rock-salt PbS, substitutional Na on the Pb site | r2SCAN+rVV10 | Na–S nearest-neighbour bond length for charge -1: 2.95 Å | sodium displacement from the lattice site in the -1 charge state: 0.00 Å